Within B2GP-PLYP-D3(BJ)//ωB97X-D3(BJ), the loss of Cl⁻ from AsOCl3 on gas-phase electron attachment to leave neutral AsOCl2 (remark: not checked against measurements) is found to have a thermochemical threshold energy at 0 K of -0.56 eV.
Within PBE0-D3(BJ)//ωB97X-D3(BJ), GaClBr⁺ formation from gas-phase GaCl2Br (e⁻ + GaCl2Br → GaClBr⁺ + Cl + 2e⁻) (remark: not checked against measurements) is found to have a thermochemical threshold energy at 0 K of 12.02 eV.
Within B2GP-PLYP-D3(BJ)//ωB97X-D3(BJ), the gas-phase dissociative electron attachment e⁻ + i-C4H10 → iPr⁻ + CH3 (parent molecule: isobutane) (remark: not checked against measurements) is found to have a thermochemical threshold energy at 0 K of 3.93 eV.
the gas-phase dissociative electron attachment e⁻ + SiHFBr → SiHBr + F⁻ was studied in CCSD(T)//ωB97X-D3(BJ) (remark: not checked against measurements), where its thermochemical threshold energy at 0 K equals 1.71 eV.
Within CCSD(T)//ωB97X-D3(BJ), the gas-phase ion-pair formation e⁻ + CClBr2I → CClBr2⁺ + I⁻ + e⁻ (remark: not checked against measurements) is found to have a thermochemical threshold energy at 0 K of 6.60 eV.
Within PBE0-D3(BJ)//ωB97X-D3(BJ), the gas-phase ion-pair formation e⁻ + SeHPh → SeH⁻ + Ph⁺ + e⁻ (remark: not checked against measurements) is found to have a thermochemical threshold energy at 0 K of 9.31 eV.
Within PBE0-D3(BJ)//ωB97X-D3(BJ), the gas-phase dissociative ionization e⁻ + HfCp(NMe2)3 → HfCp(NMe2)2 + NMe2⁺ + 2 e⁻ (remark: not checked against measurements; a ground state's spin is unsure; the ion is taken intact, though it has a lower isomer) is found to have a thermochemical threshold energy at 0 K of 12.42 eV.
the loss of O⁻ from SeO2 on gas-phase electron attachment to leave neutral SeO was studied in r²SCAN-D4//ωB97X-D3(BJ) (remark: not checked against measurements), where its thermochemical threshold energy at 0 K equals 2.61 eV.
the gas-phase dissociative ionization e⁻ + Nb(NtBu)(NEt2)2 → Nb(NtBu)(NEt2) + NEt2⁺ (rearranged) + 2 e⁻ was studied in ωB97M-V//ωB97X-D3(BJ) (remark: not checked against measurements; a ground state's spin is unsure), where its thermochemical threshold energy at 0 K equals 9.04 eV.
Within CCSD(T)//ωB97X-D3(BJ), the electron-induced loss of a singly charged chlorine cation from gas-phase SiH2Cl leaving neutral SiH2 and 2 free electrons (remark: not checked against measurements) is found to have a thermochemical threshold energy at 0 K of 16.53 eV.
the loss of I⁻ from VI4 on gas-phase electron attachment to leave neutral VI3 was studied in CCSD(T)//ωB97X-D3(BJ) (remark: not checked against measurements; some of this molecule's thresholds have a large triples correction), where its thermochemical threshold energy at 0 K equals -0.93 eV.
Within r²SCAN-D4//ωB97X-D3(BJ), the gas-phase dissociative ionization e⁻ + ZnMe(CH2Ph) → Zn(CH2Ph) + CH3⁺ + 2 e⁻ (remark: not checked against measurements) is found to have a thermochemical threshold energy at 0 K of 12.96 eV.
Within PBE0-D3(BJ)//ωB97X-D3(BJ), the gas-phase dissociative electron attachment e⁻ + GaF3(OMe2) → GaF3⁻ + Me2O (remark: not checked against measurements) is found to have a thermochemical threshold energy at 0 K of -0.65 eV.
Within B2GP-PLYP-D3(BJ)//ωB97X-D3(BJ), the gas-phase dissociative ionization e⁻ + FeI2(CO)2 → FeI2(CO)⁺ (rearranged) + CO + 2 e⁻ (remark: not checked against measurements; a ground state's spin is unsure) is found to have a thermochemical threshold energy at 0 K of 9.51 eV.
Within B2GP-PLYP-D3(BJ)//ωB97X-D3(BJ), the gas-phase dissociative ionization e⁻ + Ir(acac)(C2H4) → Ir(C2H4)⁺ + acac + 2 e⁻ (acac: acetylacetonato) (remark: not checked against measurements) is found to have a thermochemical threshold energy at 0 K of 11.44 eV.
Within B2GP-PLYP-D3(BJ)//ωB97X-D3(BJ), the gas-phase dissociative electron attachment e⁻ + BHBr → BH + Br⁻ (remark: not checked against measurements) is found to have a thermochemical threshold energy at 0 K of 0.48 eV.
the gas-phase dissociative ionization e⁻ + SiF(OSiH3) → Si(OSiH3)⁺ + F + 2 e⁻ was studied in r²SCAN-D4//ωB97X-D3(BJ) (remark: not checked against measurements), where its thermochemical threshold energy at 0 K equals 12.87 eV.
Within r²SCAN-D4//ωB97X-D3(BJ), the gas-phase dissociative electron attachment e⁻ + MoMeF → MoMe + F⁻ (remark: not checked against measurements) is found to have a thermochemical threshold energy at 0 K of 1.90 eV.
the gas-phase ion-pair formation e⁻ + SiCl(OMe) → Si(OMe)⁺ + Cl⁻ + e⁻ was studied in PBE0-D3(BJ)//ωB97X-D3(BJ) (remark: not checked against measurements), where its thermochemical threshold energy at 0 K equals 7.43 eV.
Within PBE0-D3(BJ)//ωB97X-D3(BJ), the gas-phase dissociative electron attachment e⁻ + GeCp(OH) → Ge(OH) + Cp⁻ (remark: not checked against measurements) is found to have a thermochemical threshold energy at 0 K of 1.09 eV.
Within PBE0-D3(BJ)//ωB97X-D3(BJ), the gas-phase dissociative electron attachment e⁻ + Co(MeCp)(CO)2 → Co(CO)2 + MeCp⁻ (remark: not checked against measurements) is found to have a thermochemical threshold energy at 0 K of 1.80 eV.
the gas-phase ion-pair formation e⁻ + CrO2Cl2 → CrOCl2⁺ + O⁻ + e⁻ was studied in CCSD(T)//ωB97X-D3(BJ) (remark: not checked against measurements; some of this molecule's thresholds have a large triples correction; spin-contaminated), where its thermochemical threshold energy at 0 K equals 13.46 eV.
Within ωB97M-V//ωB97X-D3(BJ), dissociative ionization of gaseous GeF2(OH) by electron impact to give GeF2 + OH⁺ + 2 e⁻ (remark: not checked against measurements) is found to have a thermochemical threshold energy at 0 K of 14.81 eV.
the gas-phase dissociative ionization e⁻ + EtPO3H2 → CH3CH2PO2OH⁺ (rearranged) + H + 2 e⁻ (parent molecule: ethylphosphonic acid) was studied in CCSD(T)//ωB97X-D3(BJ) (remark: not checked against measurements), where its thermochemical threshold energy at 0 K equals 12.26 eV.
Within PBE0-D3(BJ)//ωB97X-D3(BJ), the gas-phase dissociative ionization e⁻ + Si(NEt2)(OMe)3 → Si(NEt2)(OMe)2⁺ + OCH3 + 2 e⁻ (remark: not checked against measurements) is found to have a thermochemical threshold energy at 0 K of 10.53 eV.
the gas-phase dissociative ionization e⁻ + GaMe2(SMe) → GaMe2 + SMe⁺ + 2 e⁻ was studied in ωB97M-V//ωB97X-D3(BJ) (remark: not checked against measurements), where its thermochemical threshold energy at 0 K equals 12.76 eV.
Within CCSD(T)//ωB97X-D3(BJ), the gas-phase dissociative ionization e⁻ + CH2=CMeCOOMe → CH3C(CH2)CO2 + CH3⁺ + 2 e⁻ (parent molecule: methyl methacrylate) is found to have a thermochemical threshold energy at 0 K of 13.53 eV.
the gas-phase electron-impact dissociative ionization Pt(CO) + e⁻ → Pt⁺ + CO + 2e⁻ was studied in ωB97M-V//ωB97X-D3(BJ) (remark: not checked against measurements; unsure, as CCSD(T) disagrees; includes a large, rough spin-orbit shift), where its thermochemical threshold energy at 0 K equals 11.19 eV.
Within r²SCAN-D4//ωB97X-D3(BJ), GaF2⁺ formation from gas-phase GaHF2 (e⁻ + GaHF2 → GaF2⁺ + H + 2e⁻) (remark: not checked against measurements) is found to have a thermochemical threshold energy at 0 K of 12.66 eV.
the gas-phase dissociative electron attachment e⁻ + Co(acac)3 → Co(acac)2⁻ + acac (acac: acetylacetonato) was studied in PBE0-D3(BJ)//ωB97X-D3(BJ) (remark: not checked against measurements; a ground state's spin is unsure), where its thermochemical threshold energy at 0 K equals 1.46 eV.
Within PBE0-D3(BJ)//ωB97X-D3(BJ), dissociative electron capture by Bi(SH)3 in the gas phase giving Bi(SH)2 + SH⁻ (remark: not checked against measurements) is found to have a thermochemical threshold energy at 0 K of 0.14 eV.
the gas-phase dissociative electron attachment e⁻ + Co(EtCp)H → CoH + EtCp⁻ was studied in PBE0-D3(BJ)//ωB97X-D3(BJ) (remark: not checked against measurements), where its thermochemical threshold energy at 0 K equals 1.58 eV.